Relaxed structures from a DFT study of Sb on Zn's site in MgZnSe2 (P-4m2)

They can include metastable forms and reference structures, such as a clean host or a free molecule. Learned potentials proposed many of the starting structures, and made any amorphous part.

A periodic cell (Mg24SbSe48Zn23, atomic moments summing to 0.5 μB), relaxed in r2SCAN+rVV10:
96
Lattice="0 8.1612 11.6317 8.1612 -12.2419 0 8.1612 12.2419 0" pbc="T T T"
Mg 4.098 -4.094 0.009
Mg 8.166 -4.057 0.001
Mg 12.259 -4.073 0.017
Mg 8.17 0.027 0.012
Mg 12.229 0.016 0.014
Mg 8.154 4.09 0.006
Mg 12.231 4.085 0
Mg 8.171 8.155 0.022
Se 7.792 -10.252 1.328
Se 4.466 1.977 1.321
Se 8.157 -6.102 1.534
Se 4.09 -2.072 1.549
Se 8.166 -2.016 1.529
Se 12.245 -2.024 1.533
Se 8.234 2.059 1.54
Se 12.182 2.057 1.536
Se 4.073 6.126 1.548
Se 8.155 6.116 1.546
Se 12.238 6.113 1.534
Se 8.165 10.179 1.555
Sb 2.048 2.695 2.467
Zn 6.113 -6.115 2.91
Zn 10.185 -5.922 2.909
Zn 6.135 -2.04 2.92
Zn 10.204 -1.939 2.903
Zn 6.114 6.125 2.925
Zn 10.197 6.136 2.921
Zn 6.119 10.202 2.921
Zn 6.268 2.013 2.982
Zn 14.14 2.01 2.981
Zn 10.209 2.077 2.966
Zn 10.213 10.231 2.958
Se 2.046 0.029 4.25
Se 6.123 -4.084 4.298
Se 10.195 -3.934 4.318
Se 6.139 -0.018 4.33
Se 14.277 -0.018 4.331
Se 10.209 0.051 4.335
Se 6.117 4.078 4.308
Se 10.203 4.111 4.318
Se 14.281 4.082 4.302
Se 6.116 8.16 4.305
Se 10.201 8.159 4.299
Se 2.033 4.487 4.558
Mg 8.149 -4.063 5.834
Mg 4.037 -0.004 5.788
Mg 8.167 4.09 5.833
Mg 12.239 4.097 5.835
Mg 4.076 8.178 5.826
Mg 8.165 8.175 5.82
Mg 12.237 8.173 5.821
Mg 8.216 12.242 5.789
Mg 8.171 0 5.858
Mg 12.246 0.004 5.862
Mg 4.14 4.114 5.911
Mg 16.247 4.12 5.914
Se 4.07 2.033 7.336
Se 8.196 6.129 7.337
Se 12.241 6.131 7.349
Se 8.156 10.216 7.337
Se 12.239 10.214 7.341
Se 8.177 14.28 7.338
Se 8.152 -6.074 7.399
Se 8.153 -2.037 7.375
Se 8.169 2.054 7.358
Se 12.254 2.061 7.36
Se 4.112 6.17 7.39
Se 4.076 10.203 7.37
Zn 6.1 -2.011 8.735
Zn 10.199 -2.04 8.74
Zn 6.111 2.064 8.706
Zn 10.212 2.054 8.737
Zn 2.06 6.12 8.749
Zn 6.178 6.134 8.723
Zn 10.219 6.133 8.745
Zn 14.265 6.138 8.742
Zn 6.129 10.222 8.723
Zn 10.197 10.21 8.711
Zn 6.146 14.309 8.725
Zn 10.204 14.284 8.735
Se 6.093 0.043 10.086
Se 10.199 0.003 10.109
Se 2.051 4.077 10.124
Se 6.133 4.094 10.105
Se 10.219 4.088 10.124
Se 14.294 4.095 10.119
Se 2.046 8.167 10.136
Se 6.169 8.167 10.081
Se 10.205 8.178 10.109
Se 14.242 8.169 10.093
Se 10.193 12.244 10.109
Se 6.139 12.278 10.085
Mg 8.135 0.037 11.598
Mg 4.133 8.048 11.577
Mg 4.099 12.27 11.605
Mg 8.121 20.298 11.583

A periodic cell (Mg24SbSe48Zn23, charge +2, atomic moments summing to 0.7 μB), relaxed in r2SCAN+rVV10:
96
Lattice="0 8.1612 11.6317 8.1612 -12.2419 0 8.1612 12.2419 0" pbc="T T T"
Se 7.996 -10.202 1.427
Se 4.252 2.041 1.427
Se 8.156 -6.12 1.52
Se 4.095 -2.04 1.527
Se 8.166 -2.045 1.528
Se 12.244 -2.044 1.528
Se 8.188 2.038 1.513
Se 12.222 2.038 1.511
Se 4.091 6.123 1.522
Se 8.166 6.123 1.524
Se 12.243 6.123 1.524
Se 8.155 10.201 1.525
Zn 10.202 -5.962 2.819
Zn 10.205 10.043 2.819
Zn 6.107 -6.106 2.896
Zn 6.144 -2.06 2.906
Zn 10.205 -2.016 2.898
Sb 2.044 2.045 2.908
Zn 10.206 2.041 2.933
Zn 6.141 6.138 2.896
Zn 10.205 6.096 2.895
Zn 6.107 10.183 2.902
Zn 6.275 2.039 2.999
Zn 14.135 2.038 2.998
Se 6.123 -4.086 4.284
Se 10.204 -4.048 4.3
Se 6.124 -0.013 4.29
Se 10.204 0.004 4.291
Se 14.284 -0.013 4.29
Se 6.124 4.093 4.287
Se 10.204 4.078 4.29
Se 14.283 4.092 4.287
Se 10.204 8.128 4.295
Se 6.124 8.158 4.282
Se 2.042 4.255 4.388
Se 10.203 12.076 4.377
Mg 8.153 -4.071 5.813
Mg 8.178 0.002 5.827
Mg 12.229 0.002 5.827
Mg 8.178 4.083 5.828
Mg 12.229 4.082 5.828
Mg 8.155 8.144 5.813
Mg 12.251 8.143 5.813
Mg 4.093 8.172 5.812
Mg 4.173 -0.011 5.9
Mg 4.178 4.099 5.904
Mg 16.227 4.098 5.904
Mg 8.07 12.232 5.902
Se 8.162 -2.04 7.339
Se 8.157 2.039 7.341
Se 12.253 2.039 7.342
Se 8.166 6.118 7.341
Se 12.241 6.118 7.341
Se 4.085 10.202 7.339
Se 8.171 10.177 7.346
Se 12.235 10.175 7.347
Se 8.167 -6.092 7.359
Se 4.072 2.044 7.352
Se 4.08 6.151 7.358
Se 8.176 14.286 7.354
Zn 6.125 -2.045 8.708
Zn 10.204 -2.036 8.696
Zn 6.132 2.051 8.728
Zn 10.204 2.059 8.704
Zn 2.044 6.113 8.732
Zn 6.138 6.116 8.719
Zn 10.203 6.114 8.724
Zn 14.269 6.115 8.719
Zn 6.12 10.197 8.71
Zn 10.203 10.193 8.74
Zn 6.115 14.292 8.73
Zn 10.206 14.287 8.753
Se 6.093 -0.004 10.085
Se 10.204 -0.003 10.088
Se 2.043 4.088 10.115
Se 6.119 4.084 10.103
Se 10.204 4.074 10.106
Se 14.29 4.083 10.104
Se 2.043 8.176 10.099
Se 6.149 8.165 10.092
Se 10.203 8.153 10.102
Se 14.259 8.164 10.091
Se 6.153 12.237 10.088
Se 10.204 12.24 10.099
Mg 8.146 0.095 11.536
Mg 4.1 8.067 11.545
Mg 4.098 12.339 11.538
Mg 8.145 20.307 11.543
Mg 4.088 4.069 11.623
Mg 8.162 4.096 11.615
Mg 12.245 4.096 11.615
Mg 8.176 8.146 11.63
Mg 12.23 8.145 11.627
Mg 8.175 12.253 11.63
Mg 12.232 12.254 11.629
Mg 8.158 16.31 11.622

A periodic cell (Mg12SbSe24Zn11, charge +3), relaxed in HSE06 with forces of up to 0.11 eV/Å left:
48
Lattice="-4.0806 -8.1612 -5.8158 4.0806 -8.1612 5.8158 -8.1612 4.0806 5.8158" pbc="T T T"
Zn -6.287 -6.116 -2.761
Se -2.06 -12.245 -1.509
Se -6.125 -8.182 -1.527
Se -2.049 -8.203 -1.515
Se -6.109 -4.04 -1.513
Se -2.042 -4.043 -1.506
Mg -8.187 -4.179 -0.083
Mg -8.154 -8.174 0.012
Mg -4.204 -8.142 0.09
Mg -4.188 -4.119 0.106
Se -0.051 -14.285 1.495
Se -4.066 -10.204 1.503
Se -0.037 -10.202 1.518
Se -8.14 -6.115 1.514
Se -8.106 -2.03 1.506
Se -4.079 -2.035 1.508
Se -0.042 -2.04 1.505
Se -4.065 -6.132 1.566
Se -0.013 -6.122 1.575
Zn -10.204 -6.305 2.748
Zn -6.126 -10.197 2.845
Zn -2.078 -10.161 2.909
Zn -6.113 -6.136 2.914
Zn -2.063 -2.076 2.933
Sb -10.197 -2.039 2.89
Zn -2.042 -6.119 2.965
Zn -5.94 -2.046 3.073
Se -6.105 -12.222 4.243
Se -6.125 -8.185 4.258
Se -2.036 -8.173 4.319
Se 2.028 -8.155 4.312
Se -6.124 -4.109 4.306
Se -2.057 -4.081 4.308
Se -6.109 0.03 4.292
Mg -8.142 -8.046 5.714
Mg -4.107 -8.038 5.722
Mg -0.01 -8.153 5.826
Mg -4.073 -4.07 5.828
Mg -0.029 -4.066 5.81
Mg -8.056 -4.044 5.903
Mg -8.041 -0.043 5.897
Se -4.057 -6.121 7.34
Se 0.025 -6.11 7.317
Se -4.094 -2.038 7.331
Zn -6.118 -5.943 8.577
Zn -2.008 -6.108 8.702
Zn -6.099 -2.038 8.72
Mg -4.042 -4.194 11.518

A periodic cell (Mg12SbSe24Zn11, charge +2, net moment 1 μB), relaxed in HSE06:
48
Lattice="-4.0806 -8.1612 -5.8158 4.0806 -8.1612 5.8158 -8.1612 4.0806 5.8158" pbc="T T T"
Zn -6.259 -6.127 -2.826
Se -2.065 -12.26 -1.52
Se -6.122 -8.168 -1.519
Se -6.1 -4.068 -1.531
Se -2.044 -8.304 -1.44
Se -2.043 -3.928 -1.43
Mg -8.162 -4.164 -0.078
Mg -4.174 -8.167 0.082
Mg -4.167 -4.083 0.091
Se -0.143 -14.284 1.431
Se -8.006 -2.036 1.435
Se -4.081 -10.221 1.524
Se -0.021 -10.223 1.524
Se -8.143 -6.118 1.517
Se -4.067 -6.125 1.542
Se -0.007 -6.12 1.538
Se -4.057 -2.019 1.526
Se -0.011 -2.016 1.533
Zn -10.189 -6.253 2.816
Zn -6.132 -10.205 2.875
Zn -2.066 -10.183 2.905
Zn -6.108 -6.129 2.909
Zn -2.033 -6.114 2.932
Zn -2.039 -2.058 2.937
Sb -10.196 -2.035 2.908
Zn -5.981 -2.036 3.016
Se -6.118 -12.234 4.271
Se -6.12 -8.175 4.27
Se -2.024 -8.165 4.285
Se 2.017 -8.14 4.297
Se -6.121 -4.095 4.298
Se -2.049 -4.083 4.297
Se -6.121 0.021 4.301
Mg -8.16 -8.08 5.725
Mg -4.076 -8.067 5.731
Mg -0.014 -8.152 5.82
Mg -4.072 -4.074 5.818
Mg -0.024 -4.078 5.813
Mg -4.077 -0.009 5.823
Mg -8.075 -4.077 5.89
Mg -8.073 0.001 5.897
Se -4.08 -6.121 7.336
Se -0.019 -6.116 7.326
Se -4.088 -2.041 7.33
Zn -6.126 -5.986 8.634
Zn -2.043 -6.114 8.715
Zn -6.108 -2.038 8.708
Mg -4.078 -4.164 11.543

A periodic cell (Mg12SbSe24Zn11, charge +1), relaxed in HSE06:
48
Lattice="-4.0806 -8.1612 -5.8158 4.0806 -8.1612 5.8158 -8.1612 4.0806 5.8158" pbc="T T T"
Zn -6.237 -6.137 -2.885
Se -2.072 -12.278 -1.533
Se -6.119 -8.155 -1.51
Se -6.09 -4.095 -1.548
Se -2.047 -8.389 -1.377
Se -2.048 -3.839 -1.369
Mg -8.137 -4.146 -0.071
Mg -4.149 -8.188 0.081
Mg -4.149 -4.046 0.08
Se -0.2 -14.288 1.383
Se -7.929 -2.038 1.374
Se -4.098 -10.236 1.546
Se -0.006 -10.244 1.53
Se -8.142 -6.119 1.519
Se -4.071 -6.116 1.525
Se -0.004 -6.118 1.502
Se -4.038 -2.001 1.549
Se 0.018 -1.995 1.551
Zn -6.139 -10.213 2.907
Zn -2.055 -10.202 2.903
Zn -10.177 -6.229 2.863
Zn -6.105 -6.123 2.909
Zn -2.025 -6.106 2.9
Sb -10.188 -2.034 2.924
Zn -2.013 -2.04 2.937
Zn -6.008 -2.027 2.977
Se -6.126 -12.245 4.296
Se -6.116 -8.168 4.283
Se -2.014 -8.154 4.255
Se 2.006 -8.123 4.28
Se -6.121 -4.085 4.297
Se -2.043 -4.082 4.29
Se -6.13 0.017 4.312
Mg -8.179 -8.112 5.734
Mg -4.05 -8.094 5.739
Mg -0.016 -8.153 5.815
Mg -4.073 -4.078 5.813
Mg -0.019 -4.084 5.815
Mg -4.079 -0.004 5.82
Mg -8.1 -4.11 5.879
Mg -8.106 0.039 5.891
Se -4.097 -6.122 7.331
Se -0.058 -6.122 7.33
Se -4.082 -2.042 7.328
Zn -2.071 -6.119 8.725
Zn -6.134 -6.011 8.675
Zn -6.12 -2.039 8.693
Mg -4.108 -4.141 11.557

A periodic cell (Mg12SbSe24Zn11, net moment 1 μB), relaxed in HSE06 with forces of up to 0.18 eV/Å left:
48
Lattice="-4.0806 -8.1612 -5.8158 4.0806 -8.1612 5.8158 -8.1612 4.0806 5.8158" pbc="T T T"
Zn -6.288 -6.191 -2.87
Se -2.021 -8.079 -1.573
Se -6.105 -4.119 -1.574
Se -2.049 -12.199 -1.547
Se -6.117 -8.189 -1.476
Se -2.067 -3.745 -1.302
Mg -8.133 -4.179 -0.055
Mg -0.053 -0.087 -0.057
Mg -4.062 -12.253 0.001
Mg -4.008 -8.176 -0.038
Mg -0.037 -8.183 -0.044
Mg -4.177 -4.068 0.082
Mg 0.046 -4.07 0.079
Se -7.772 -2.11 1.349
Se -0.35 -14.34 1.357
Se -4.1 -10.208 1.508
Se -0.03 -10.217 1.501
Se -8.138 -6.147 1.532
Se -4.066 -6.148 1.511
Se 0.009 -6.148 1.491
Se -3.99 -2.015 1.561
Se 0.069 -2.023 1.556
Sb -10.194 -1.423 2.46
Zn -6.126 -10.218 2.897
Zn -2.068 -10.204 2.889
Zn 1.974 -10.046 2.883
Zn -6.093 -6.144 2.9
Zn -2.016 -6.117 2.885
Zn -1.957 -2.049 2.931
Zn -10.153 -6.043 2.964
Zn -5.958 -2.072 3.003
Se -6.136 -12.247 4.316
Se -6.12 -8.19 4.289
Se -2.039 -8.155 4.257
Se 1.985 -8.067 4.281
Se -6.096 -4.126 4.325
Se -2.022 -4.1 4.3
Se -6.128 -0.011 4.328
Mg -8.177 -8.161 5.781
Mg -4.069 -8.171 5.786
Mg -0.037 -8.166 5.823
Mg -4.053 -4.123 5.831
Mg -4.079 -0.028 5.845
Se -0.119 -6.128 7.341
Se -4.085 -2.074 7.337
Se -4.13 -6.162 7.356
Zn -6.128 -1.974 8.709
Zn -2.114 -6.132 8.751

A periodic cell (Mg12SbSe24Zn11, charge -1), relaxed in HSE06 with forces of up to 0.17 eV/Å left:
48
Lattice="-4.0806 -8.1612 -5.8158 4.0806 -8.1612 5.8158 -8.1612 4.0806 5.8158" pbc="T T T"
Zn -6.258 -6.208 -2.868
Zn -1.983 -10.212 -2.771
Se -6.112 -4.124 -1.578
Se -1.931 -12.259 -1.462
Se -6.119 -8.205 -1.46
Se -2.038 -8.217 -1.503
Se -2.057 -3.658 -1.345
Mg -8.142 -4.167 -0.061
Mg -4.002 -12.273 -0.001
Mg -4.003 -8.217 -0.015
Mg -0.056 -8.198 -0.042
Mg 0.005 -4.081 0.05
Mg -4.14 -4.045 0.027
Mg -0.081 -0.115 -0.034
Se -0.373 -14.366 1.34
Se -7.683 -2.105 1.275
Se -4.117 -10.244 1.527
Se -0.056 -10.173 1.547
Se -8.171 -6.14 1.507
Se -4.045 -6.125 1.467
Se 0.009 -6.147 1.494
Se 0.1 -2.062 1.567
Se -3.978 -2.021 1.564
Sb -10.159 -1.356 2.364
Zn -6.097 -6.101 2.817
Zn -6.16 -10.228 2.875
Zn -2.094 -10.166 2.932
Zn 1.982 -10.003 2.854
Zn -2.02 -6.144 2.892
Zn 2.029 -6.046 2.922
Zn -1.934 -2.049 2.917
Zn -5.966 -2.077 2.992
Se -6.132 -8.149 4.163
Se -6.162 -12.235 4.327
Se -2.152 -8.131 4.321
Se 1.957 -8.049 4.301
Se -6.098 -4.13 4.317
Se -1.976 -4.104 4.292
Se -6.141 -0.01 4.318
Mg -0.092 -8.176 5.814
Mg -4.031 -4.101 5.786
Mg -4.093 -0.021 5.836
Mg -7.974 -8.17 5.911
Mg -4.276 -8.165 5.884
Se -4.114 -2.074 7.312
Se -4.109 -6.086 7.351
Se -0.11 -6.142 7.351
Zn -2.105 -6.114 8.753

A periodic cell (Mg12SbSe24Zn11, charge -2, net moment 1 μB), relaxed in HSE06:
48
Lattice="-4.0806 -8.1612 -5.8158 4.0806 -8.1612 5.8158 -8.1612 4.0806 5.8158" pbc="T T T"
Mg -4.068 -8.153 -5.784
Zn -1.96 -10.125 -2.754
Zn -6.39 -6.14 -2.753
Se -1.927 -12.231 -1.487
Se -1.998 -8.096 -1.48
Se -6.269 -4.089 -1.452
Se -2.088 -4.082 -1.476
Se -6.12 -8.178 -1.401
Mg -3.964 -12.299 0.026
Mg -0.032 -8.186 0.031
Mg -3.98 -8.145 0.009
Mg -4.116 -4.002 -0.026
Mg -0.109 -4.032 0.028
Mg -8.177 -8.105 0.087
Mg -8.394 -3.951 0.106
Se -7.317 -1.951 1.231
Se -0.65 -14.3 1.335
Se -4.1 -10.224 1.499
Se -4.037 -6.058 1.485
Se 0.041 -6.1 1.515
Se -8.162 -6.037 1.533
Se -0.037 -10.223 1.559
Sb -10.105 -1.989 1.587
Se -3.879 -2.027 1.613
Se 0.14 -2.013 1.572
Zn -6.084 -6.027 2.822
Zn -6.151 -10.211 2.853
Zn -2.089 -10.23 2.939
Zn -1.998 -6.11 2.885
Zn 1.948 -10.245 3.018
Zn 2.035 -6.111 2.977
Zn -1.858 -2.016 2.958
Zn -5.841 -1.994 3.114
Se -6.137 -8.101 4.118
Se -6.211 -12.276 4.187
Se 1.999 -8.164 4.316
Se -2.108 -8.126 4.259
Se -1.954 -4.088 4.333
Se -6.083 -4.087 4.363
Se -6.144 0.057 4.407
Mg -4.239 -8.175 5.819
Mg -0.073 -8.216 5.824
Mg -4.019 -4.111 5.833
Mg -7.976 -8.206 5.902
Se -0.174 -6.179 7.345
Se -4.227 -6.139 7.328
Se -4.126 -2.049 7.317
Zn -2.206 -6.173 8.677

A periodic cell (Mg12SbSe24Zn11, charge -3), relaxed in HSE06:
48
Lattice="-4.0806 -8.1612 -5.8158 4.0806 -8.1612 5.8158 -8.1612 4.0806 5.8158" pbc="T T T"
Zn -1.946 -10.132 -2.742
Zn -6.384 -6.125 -2.72
Se -1.865 -12.238 -1.49
Se -6.124 -8.166 -1.362
Se -1.981 -8.156 -1.397
Se -6.318 -4.075 -1.424
Se -2.125 -3.995 -1.363
Mg -3.902 -12.33 0.026
Mg -3.979 -8.141 0.044
Mg -4.179 -3.928 0.024
Mg -0.008 -8.212 0.081
Mg -8.203 -8.081 0.089
Mg -12.033 -3.955 0.077
Mg -0.128 -3.992 0.09
Mg -8.545 -3.856 0.054
Se -7.299 -1.986 1.245
Se -0.75 -14.262 1.306
Se -4.078 -10.245 1.488
Se 0.052 -6.1 1.543
Se -8.201 -5.971 1.474
Se -4.019 -6.02 1.479
Se -0.009 -10.267 1.571
Sb -10.149 -1.989 1.574
Se 0.144 -1.955 1.597
Se -3.896 -1.986 1.682
Zn -6.116 -5.968 2.744
Zn -6.157 -10.225 2.818
Zn -2.066 -10.245 2.937
Zn -1.996 -6.126 2.912
Zn 1.978 -10.236 3.033
Zn 2.063 -6.126 2.995
Zn -1.853 -1.996 2.978
Zn -5.901 -1.981 3.155
Se -6.23 -12.35 4.035
Se -6.141 -8.056 3.975
Se 2.09 -8.165 4.34
Se -2.107 -8.149 4.277
Se -1.92 -4.09 4.347
Se -6.083 -4.097 4.371
Se -6.183 0.076 4.426
Mg -4.361 -8.319 5.779
Mg -0.016 -8.233 5.799
Mg -4.008 -4.153 5.822
Mg -7.828 -8.272 5.897
Se -4.266 -6.225 7.248
Se -0.167 -6.214 7.33
Se -4.138 -2.061 7.269
Zn -2.245 -6.253 8.576

A periodic cell (Mg12SbSe24Zn11, charge +3), relaxed in DD-RSH-CAM:
48
Lattice="-4.0806 -8.1612 -5.8158 4.0806 -8.1612 5.8158 -8.1612 4.0806 5.8158" pbc="T T T"
Zn -6.288 -6.114 -2.759
Se -2.057 -12.243 -1.491
Se -6.125 -8.183 -1.516
Se -2.05 -8.192 -1.509
Se -2.044 -4.053 -1.5
Se -6.111 -4.037 -1.497
Mg -8.187 -4.181 -0.081
Mg -8.152 -8.175 0.01
Mg -4.205 -8.14 0.085
Mg -4.189 -4.12 0.103
Se -0.038 -14.284 1.488
Se -4.063 -10.2 1.483
Se -0.04 -10.198 1.503
Se -8.14 -6.117 1.5
Se -8.119 -2.03 1.501
Se -4.08 -2.039 1.49
Se -0.046 -2.045 1.489
Se -4.061 -6.133 1.55
Se -0.013 -6.123 1.561
Zn -10.206 -6.306 2.75
Zn -6.124 -10.197 2.839
Zn -2.079 -10.16 2.91
Zn -6.111 -6.136 2.913
Zn -2.066 -2.078 2.93
Sb -10.203 -2.041 2.899
Zn -2.041 -6.122 2.97
Zn -5.937 -2.045 3.072
Se -6.104 -12.221 4.257
Se -6.124 -8.186 4.272
Se -2.036 -8.176 4.339
Se 2.029 -8.156 4.332
Se -6.124 -4.11 4.32
Se -2.055 -4.082 4.322
Se -6.109 0.032 4.306
Mg -8.14 -8.044 5.717
Mg -4.107 -8.035 5.724
Mg -8.122 3.964 5.705
Mg -0.01 -8.152 5.828
Mg -4.072 -4.071 5.827
Mg -0.028 -4.066 5.809
Mg -8.059 -4.042 5.9
Mg -8.042 -0.045 5.894
Se -4.058 -6.119 7.329
Se 0.032 -6.108 7.3
Se -4.097 -2.039 7.316
Zn -6.121 -5.939 8.578
Zn -2.003 -6.107 8.698
Zn -6.1 -2.039 8.726

A periodic cell (Mg12SbSe24Zn11, charge +2, net moment 1 μB), relaxed in DD-RSH-CAM:
48
Lattice="-4.0806 -8.1612 -5.8158 4.0806 -8.1612 5.8158 -8.1612 4.0806 5.8158" pbc="T T T"
Zn -6.254 -6.126 -2.827
Se -2.064 -12.258 -1.504
Se -6.122 -8.168 -1.506
Se -6.101 -4.066 -1.516
Se -2.044 -8.29 -1.433
Se -2.043 -3.941 -1.422
Mg -8.162 -4.164 -0.075
Mg -4.174 -8.166 0.079
Mg -4.166 -4.084 0.089
Se -0.129 -14.284 1.424
Se -8.019 -2.036 1.427
Se -4.08 -10.219 1.507
Se -0.022 -10.221 1.509
Se -8.143 -6.119 1.503
Se -4.065 -6.125 1.527
Se -0.008 -6.121 1.523
Se -4.06 -2.02 1.509
Se -0.013 -2.018 1.517
Zn -10.19 -6.249 2.818
Zn -6.132 -10.206 2.874
Zn -2.066 -10.183 2.905
Zn -6.108 -6.13 2.909
Zn -2.033 -6.115 2.933
Zn -2.041 -2.058 2.935
Sb -10.196 -2.034 2.908
Zn -5.985 -2.036 3.014
Se -6.117 -12.233 4.287
Se -6.119 -8.177 4.286
Se -2.025 -8.167 4.303
Se 2.018 -8.142 4.314
Se -6.121 -4.096 4.311
Se -2.049 -4.084 4.312
Se -6.12 0.023 4.314
Mg -8.16 -8.081 5.727
Mg -4.076 -8.068 5.734
Mg -0.014 -8.151 5.821
Mg -4.072 -4.075 5.818
Mg -0.024 -4.078 5.813
Mg -4.077 -0.009 5.822
Mg -8.076 -4.076 5.887
Mg -8.073 0 5.894
Se -4.08 -6.121 7.323
Se -0.014 -6.116 7.311
Se -4.089 -2.041 7.315
Zn -6.127 -5.989 8.636
Zn -2.041 -6.113 8.713
Zn -6.109 -2.038 8.71
Mg -4.077 -4.164 11.545

A periodic cell (Mg12SbSe24Zn11, charge +1), relaxed in DD-RSH-CAM:
48
Lattice="-4.0806 -8.1612 -5.8158 4.0806 -8.1612 5.8158 -8.1612 4.0806 5.8158" pbc="T T T"
Zn -6.233 -6.137 -2.886
Se -2.072 -12.275 -1.517
Se -6.119 -8.156 -1.496
Se -6.09 -4.094 -1.534
Se -2.047 -8.376 -1.368
Se -2.048 -3.851 -1.359
Mg -8.136 -4.145 -0.069
Mg -8.159 -8.164 0.004
Mg -4.148 -8.188 0.079
Mg -4.149 -4.047 0.079
Se -0.188 -14.288 1.374
Se -7.94 -2.039 1.364
Se -4.098 -10.235 1.531
Se -0.007 -10.244 1.515
Se -8.142 -6.119 1.505
Se -4.071 -6.116 1.51
Se -0.004 -6.118 1.487
Se -4.041 -2.001 1.533
Se 0.017 -1.996 1.536
Zn -6.14 -10.213 2.906
Zn -2.055 -10.202 2.903
Zn -10.178 -6.224 2.865
Zn -6.105 -6.123 2.909
Zn -2.025 -6.106 2.9
Sb -10.188 -2.034 2.923
Zn -2.015 -2.04 2.936
Zn -6.013 -2.027 2.976
Se -6.125 -12.244 4.311
Se -6.116 -8.168 4.298
Se -2.015 -8.154 4.27
Se 2.007 -8.125 4.295
Se -6.121 -4.086 4.311
Se -2.044 -4.082 4.305
Se -6.13 0.018 4.326
Mg -8.178 -8.113 5.736
Mg -4.05 -8.095 5.74
Mg -0.016 -8.153 5.815
Mg -4.073 -4.078 5.813
Mg -0.019 -4.084 5.816
Mg -8.101 -4.109 5.877
Mg -8.107 0.038 5.889
Se -4.096 -6.122 7.317
Se -0.055 -6.121 7.315
Se -4.083 -2.042 7.313
Zn -2.07 -6.118 8.724
Zn -6.134 -6.016 8.677
Zn -6.121 -2.038 8.695
Mg -4.107 -4.14 11.558

A periodic cell (Mg12SbSe24Zn11, net moment 1 μB), relaxed in DD-RSH-CAM:
48
Lattice="-4.0806 -8.1612 -5.8158 4.0806 -8.1612 5.8158 -8.1612 4.0806 5.8158" pbc="T T T"
Zn -6.287 -6.192 -2.866
Se -2.023 -8.069 -1.561
Se -6.102 -4.116 -1.559
Se -2.054 -12.198 -1.532
Se -6.118 -8.191 -1.461
Se -2.066 -3.75 -1.276
Mg -8.13 -4.183 -0.057
Mg -0.054 -0.091 -0.062
Mg -4.066 -12.252 0.001
Mg -4.012 -8.173 -0.036
Mg -0.037 -8.18 -0.044
Mg -4.178 -4.067 0.086
Mg 0.05 -4.072 0.082
Se -0.357 -14.344 1.337
Se -7.767 -2.115 1.331
Se -4.097 -10.207 1.492
Se -0.032 -10.215 1.485
Se -8.138 -6.149 1.518
Se -4.067 -6.146 1.5
Se 0.007 -6.149 1.482
Se -3.996 -2.013 1.544
Se 0.063 -2.024 1.542
Sb -10.193 -1.399 2.447
Zn -6.124 -10.217 2.895
Zn -2.067 -10.204 2.89
Zn 1.977 -10.06 2.882
Zn -6.094 -6.148 2.904
Zn -2.018 -6.117 2.887
Zn -1.964 -2.049 2.931
Zn -10.156 -6.039 2.961
Zn -5.96 -2.072 3.005
Se -6.134 -12.246 4.327
Se -6.119 -8.193 4.307
Se -2.036 -8.156 4.272
Se 1.984 -8.075 4.292
Se -6.096 -4.129 4.34
Se -2.024 -4.099 4.313
Se -6.124 -0.008 4.341
Mg -8.181 -8.159 5.779
Mg -4.064 -8.171 5.786
Mg -0.035 -8.164 5.822
Mg -4.053 -4.123 5.831
Mg -4.077 -0.03 5.847
Se -4.125 -6.161 7.341
Se -0.113 -6.127 7.324
Se -4.084 -2.077 7.323
Zn -2.109 -6.131 8.75
Zn -6.128 -1.977 8.71

A periodic cell (Mg12SbSe24Zn11, charge -1), relaxed in DD-RSH-CAM:
48
Lattice="-4.0806 -8.1612 -5.8158 4.0806 -8.1612 5.8158 -8.1612 4.0806 5.8158" pbc="T T T"
Zn -6.251 -6.208 -2.869
Zn -1.984 -10.207 -2.779
Se -6.109 -4.124 -1.564
Se -2.041 -8.217 -1.481
Se -1.937 -12.255 -1.449
Se -6.121 -8.206 -1.446
Se -2.054 -3.68 -1.334
Mg -8.141 -4.167 -0.062
Mg -4.003 -12.272 0
Mg -4.01 -8.217 -0.009
Mg -0.054 -8.195 -0.038
Mg 0.007 -4.085 0.05
Mg -4.137 -4.046 0.027
Mg -0.082 -0.113 -0.034
Se -0.361 -14.366 1.33
Se -7.69 -2.105 1.26
Se -4.117 -10.246 1.516
Se -0.059 -10.171 1.535
Se -8.169 -6.141 1.492
Se -4.049 -6.124 1.456
Se 0.01 -6.146 1.486
Se -3.981 -2.019 1.548
Se 0.096 -2.064 1.55
Sb -10.157 -1.332 2.343
Zn -6.098 -6.102 2.824
Zn -6.159 -10.229 2.877
Zn -2.095 -10.167 2.935
Zn 1.983 -10.02 2.854
Zn -2.023 -6.142 2.892
Zn 2.031 -6.05 2.924
Zn -1.937 -2.048 2.918
Zn -5.973 -2.076 2.989
Se -6.134 -8.15 4.184
Se -6.162 -12.236 4.34
Se -2.147 -8.129 4.333
Se 1.955 -8.061 4.313
Se -6.098 -4.129 4.332
Se -1.975 -4.102 4.305
Se -6.139 -0.008 4.33
Mg -0.091 -8.174 5.815
Mg -4.029 -4.098 5.784
Mg -4.094 -0.022 5.836
Mg -7.987 -8.165 5.91
Mg -4.266 -8.16 5.882
Se -4.105 -6.082 7.334
Se -0.104 -6.142 7.337
Se -4.113 -2.075 7.299
Zn -2.102 -6.114 8.75
